Calculations on a sheet of HfTiAs2Br2 (space group Pm) (1 layer) with PBE+D3(BJ) (remark: doubtful) yield an E_vac − E_VBM of 4.96 eV.

With DFT (PBE), we obtain for O3PbSn (110) (space group Cmcm) (12.4 Å slab) an E_vac − E_VBM of 5.39 eV.

With DFT (PBEsol), we obtain for ordered ZnS0.75Se0.25 (11-20) (space group P3m1) (5.7 Å slab) an E_vac − E_VBM of 6.13 eV.

With DFT (PBEsol), we obtain for a (001)-oriented slab of HfO2 (thickness ≈ 8 Å, Si substituted for the outermost Hf) an E_vac − E_VBM of 7.28 eV.

Calculations on a 2D slab of ordered Mo0.25W0.75S2 (space group R3m) (1-layer) with DFT (PBEsol) yield an E_vac − E_VBM of 5.79 eV.

With DFT-LDA, we obtain for ordered CdSe0.5Te0.5 (11-20) (space group P3m1) (8.9 Å slab) an E_vac − E_VBM of 5.76 eV.

Calculations on In3P2Sb (100) (space group I-4m2) (10.8 Å slab) with DFT (PBEsol) yield an E_vac − E_VBM of 4.68 eV.

With DFT-LDA, we obtain for Al3AsP2 (100) (space group Imm2) (3.9 Å slab) an E_vac − E_VBM of 6.06 eV.